DFT results

Formula; Space group; System; Functional; Remark; Result
CoSi; P2_13, No. 198; self-supporting film (orientation (111), thickness 1.77 nm), Co-terminated upper face with the next Si layer 0.71 Å below the cut, dissimilar lower face, 28 atomic layers, I ∥ [1-21] at 300 K; PBEsol on rescaled r2SCAN geometries; "not checked against measurements; functionals differ widely on its moments"; "G_ball/W (ΔEF = -0.2 eV) 4.62 G₀/nm; G_ball/W (ΔEF = -0.1 eV) 3.69 G₀/nm; G_ball/W (ΔEF = +0.1 eV) 3.04 G₀/nm; G_ball/W (ΔEF = +0.2 eV) 3.29 G₀/nm"
Si2Ti; Fddd, No. 70; self-supporting film (orientation (001), thickness 2.98 nm), a shortest and c longest, 14 atomic planes, 5.1 ordered N adatoms per nm² on the top side, I ∥ [1-10] at 300 K; RPBE on rescaled r2SCAN geometries; "not checked against measurements; functionals differ widely on its moments"; "G_ball/W (ΔEF = -0.2 eV) 20.8 G₀/nm; G_ball/W (ΔEF = -0.1 eV) 19.2 G₀/nm; G_ball/W (ΔEF = +0.1 eV) 17.6 G₀/nm; G_ball/W (ΔEF = +0.2 eV) 17.8 G₀/nm"
CW; P-6m2, No. 187; self-supporting film (orientation (10-10), thickness 3.03 nm), 24-atomic-layer slab, asymmetrically terminated, topmost layer C, 300 K, J ∥ [1-210]; PBEsol on rescaled r2SCAN geometries; "not checked against measurements; functionals differ widely on its moments"; "G_ball/W (ΔEF = -0.2 eV) 21.9 G₀/nm; G_ball/W (ΔEF = -0.1 eV) 19.7 G₀/nm; G_ball/W (ΔEF = +0.1 eV) 16.1 G₀/nm; G_ball/W (ΔEF = +0.2 eV) 13.8 G₀/nm"
NW2; I4_1/amd, No. 141; self-supporting film (orientation (101), thickness 0.75 nm), T = 300 K, J ∥ [1-1-1], thickness 12 atomic layers, W outermost on both faces, cuts 0.94 Å above the N/W layer beneath; r2SCAN meta-GGA; "not checked against measurements; magnetic here, unlike the bulk, perhaps spuriously; functionals differ widely on its moments; another spin state competes"; "G_ball/W (ΔEF = -0.2 eV) 3.60 G₀/nm; G_ball/W (ΔEF = -0.1 eV) 3.84 G₀/nm; G_ball/W (ΔEF = +0.1 eV) 3.75 G₀/nm; G_ball/W (ΔEF = +0.2 eV) 4.11 G₀/nm"
Au; Fm-3m, No. 225; self-supporting film (orientation (111), thickness 0.71 nm), thickness: 3 atomic layers, top-side adsorbate: ordered Cl at 6.8 atoms/nm², temperature: 300 K, transport direction: [1-21]; r2SCAN meta-GGA; "not checked against measurements; the adsorbed atoms are so close that they probably repel and overlap"; "ballistic Landauer conductance per width 7.16 G₀/nm; Sharvin conductance per unit cross section GSh/A 0.776 ×10¹⁵ S/m²; ballistic conductance per area normalized to the bulk value 0.897; bulk-normalized conductivity (CRTA, same τ as bulk) 0.677; ballistic conductance ratio G/G_clean (same crystallographic direction) 0.864"
AuAl2; Fm-3m; free-standing 0.42 nm thick (110) film, 2 atomic layers, 300 K, current along [001]; PBEsol on rescaled r2SCAN geometries; not checked against measurements; "G_ball/W (ΔEF = -0.2 eV) 4.08 G₀/nm; G_ball/W (ΔEF = -0.1 eV) 3.80 G₀/nm; G_ball/W (ΔEF = +0.1 eV) 3.87 G₀/nm; G_ball/W (ΔEF = +0.2 eV) 4.26 G₀/nm"
Al3Os2; I4/mmm, No. 139; self-supporting film (orientation (101), thickness 1.27 nm), [1-1-1] transport at 300 K, 21-atomic-layer slab with two Al-terminated surfaces, each cleaved 0.59 Å above the underlying Al layer; r2SCAN meta-GGA; "not checked against measurements; magnetic here, unlike the bulk, perhaps spuriously; functionals differ widely on its moments"; "G_ball/W (ΔEF = -0.2 eV) 4.27 G₀/nm; G_ball/W (ΔEF = -0.1 eV) 4.10 G₀/nm; G_ball/W (ΔEF = +0.1 eV) 3.62 G₀/nm; G_ball/W (ΔEF = +0.2 eV) 3.49 G₀/nm"
TaC; Fm-3m; free-standing 2.97 nm thick (111) film, 23 atomic layers, both faces Ta-terminated, 300 K, current along [1-21]; PBEsol + non-self-consistent spin-orbit coupling on rescaled r2SCAN geometries; not checked against measurements; "ballistic Landauer conductance per width 21.3 G₀/nm; Sharvin conductance per unit cross section GSh/A 0.558 ×10¹⁵ S/m²; ballistic conductance per area normalized to the bulk value 0.502; bulk-normalized conductivity (CRTA, same τ as bulk) 0.321"